Computed values

Formula; Space group; Theory; Result; expt.
scheelite-type BaMoO4; I41/a; r2SCAN+rVV10; "density ρ 5.00 g cm⁻³; signed distance to the hull of all other phases (positive above) -92 meV/atom; crystal binding energy relative to isolated atoms 6.06 eV per atom"; density = 4.975 g/cm³ (scheelite)
Br6InK2Lu; #7; r2SCAN+rVV10; "density ρ 4.17 g cm⁻³; signed distance to the hull of all other phases (positive above) 13 meV/atom; crystal binding energy relative to isolated atoms 3.57 eV per atom"; -
CdI6Sr2; #162; r2SCAN+rVV10; "density ρ 4.56 g cm⁻³; signed distance to the hull of all other phases (positive above) 31 meV/atom; crystal binding energy relative to isolated atoms 3.05 eV per atom"; -
Al5Au3La2; #72; PBEsol; "density ρ 8.21 g cm⁻³; density of states at the Fermi level 0.46 per eV per atom"; -
CrO3Sr2; #71; r2SCAN+U+rVV10; "density ρ 5.20 g cm⁻³; signed distance to the hull of all other phases (positive above) 4 meV/atom"; -
Nowotny–Juza AsCdLi; -; r2SCAN; "density ρ 5.22 g cm⁻³; signed distance to the hull of all other phases (positive above) -73 meV/atom; crystal binding energy relative to isolated atoms 2.43 eV per atom"; -
SbCH3Cl2; #6; r2SCAN+rVV10; "density ρ 2.09 g cm⁻³; crystal binding energy relative to isolated atoms 3.34 eV per atom"; -
NiO3Pd; #148; r2SCAN+rVV10; "density ρ 7.01 g cm⁻³; signed distance to the hull of all other phases (positive above) -3 meV/atom; crystal binding energy relative to isolated atoms 4.43 eV per atom"; -
GaMnPt2; #139; PBE; "density ρ 14.21 g cm⁻³; signed distance to the hull of all other phases (positive above) 54 meV/atom; crystal binding energy relative to isolated atoms 4.89 eV per atom; density of states at the Fermi level 0.28 per eV per atom"; -
AgCl6CrCu2; #148; PBE; "density ρ 3.81 g cm⁻³; signed distance to the hull of all other phases (positive above) 39 meV/atom; crystal binding energy relative to isolated atoms 2.94 eV per atom"; -
manganese(III) oxide hydroxide (MnO(OH)); #1; r2SCAN+U; "density ρ 4.29 g cm⁻³; signed distance to the hull of all other phases (positive above) 35 meV/atom"; MnO(OH) (manganite, P21/c): density = 4.33 g/cm³ (single crystal)
CsHf2LuO6; #162; r2SCAN+rVV10; "density ρ 6.47 g cm⁻³; signed distance to the hull of all other phases (positive above) 120 meV/atom; crystal binding energy relative to isolated atoms 7.02 eV per atom"; -
silylsodium (NaSiH3); #160; r2SCAN; "density ρ 1.24 g cm⁻³; signed distance to the hull of all other phases (positive above) 74 meV/atom; crystal binding energy relative to isolated atoms 2.60 eV per atom"; -
LuOs2Sc; #225; r2SCAN; "density ρ 14.34 g cm⁻³; crystal binding energy relative to isolated atoms 6.41 eV per atom; density of states at the Fermi level 1.059 per eV per atom"; -
FeSe4Zn3; #115; r2SCAN; "density ρ 5.19 g cm⁻³; signed distance to the hull of all other phases (positive above) 33 meV/atom; crystal binding energy relative to isolated atoms 3.11 eV per atom"; -
Co2LiO3; #2; r2SCAN+U; density ρ 5.27 g cm⁻³; -
BiTi2; #139; r2SCAN; "density ρ 7.83 g cm⁻³; signed distance to the hull of all other phases (positive above) -32 meV/atom; crystal binding energy relative to isolated atoms 4.13 eV per atom; density of states at the Fermi level 0.50 per eV per atom"; -
Br7NP2; #38; r2SCAN+D4; "density ρ 3.01 g cm⁻³; signed distance to the hull of all other phases (positive above) 56 meV/atom"; -
fluorite-type PtGa2; Fm-3m; PBEsol; "density ρ 10.71 g cm⁻³; density of states at the Fermi level 0.38 per eV per atom"; -
antifluorite magnesium methanide; -; r2SCAN+rVV10; "density ρ 2.54 g cm⁻³; signed distance to the hull of all other phases (positive above) 153 meV/atom; crystal binding energy relative to isolated atoms 3.63 eV per atom"; density = 2.503 g/cm³ (cubic)
AuCs4KSn4; #82; r2SCAN; "density ρ 3.25 g cm⁻³; crystal binding energy relative to isolated atoms 2.24 eV per atom"; -
LiAgB2O4; P-1; r2SCAN+rVV10; "density ρ 4.00 g cm⁻³; signed distance to the hull of all other phases (positive above) 86 meV/atom; crystal binding energy relative to isolated atoms 5.67 eV per atom"; -
Mn2NZr; #123; r2SCAN+rVV10; "density ρ 6.78 g cm⁻³; crystal binding energy relative to isolated atoms 5.39 eV per atom; density of states at the Fermi level 0.682 per eV per atom"; -
C2MgO6Sr; #148; r2SCAN; "density ρ 3.36 g cm⁻³; signed distance to the hull of all other phases (positive above) 10 meV/atom; crystal binding energy relative to isolated atoms 5.91 eV per atom"; -
TiMoAs2; P21/m; r2SCAN; "density ρ 7.27 g cm⁻³; signed distance to the hull of all other phases (positive above) 39 meV/atom; crystal binding energy relative to isolated atoms 4.66 eV per atom; density of states at the Fermi level 0.31 per eV per atom"; -
Mn7S2Cl10; P2/m; r2SCAN+U+rVV10; "density ρ 3.20 g cm⁻³; signed distance to the hull of all other phases (positive above) 19 meV/atom"; -
Zr2TcFe3; P63/mmc; r2SCAN; "density ρ 8.06 g cm⁻³; signed distance to the hull of all other phases (positive above) 23 meV/atom; crystal binding energy relative to isolated atoms 5.49 eV per atom; density of states at the Fermi level 0.36 per eV per atom"; -
KO6Ti2V; #2; r2SCAN+rVV10; "density ρ 3.61 g cm⁻³; signed distance to the hull of all other phases (positive above) 10 meV/atom; crystal binding energy relative to isolated atoms 6.32 eV per atom"; -
KSrCoF6; Cm; r2SCAN+U; "density ρ 4.19 g cm⁻³; signed distance to the hull of all other phases (positive above) 46 meV/atom"; -
caesium tin iodide (CsSnI3); #12; r2SCAN+rVV10; "density ρ 4.69 g cm⁻³; crystal binding energy relative to isolated atoms 2.75 eV per atom"; -
bismuth iron oxide (BiFeO3); #13; r2SCAN; "density ρ 6.10 g cm⁻³; signed distance to the hull of all other phases (positive above) 66 meV/atom; crystal binding energy relative to isolated atoms 4.51 eV per atom"; BiFeO3 (R3c): density = 8.38 g/cm³ (bulk)
monogermane (GeH4); #132; r2SCAN+rVV10; "density ρ 3.41 g cm⁻³; signed distance to the hull of all other phases (positive above) 336 meV/atom; crystal binding energy relative to isolated atoms 2.35 eV per atom; density of states at the Fermi level 0.10 per eV per atom"; -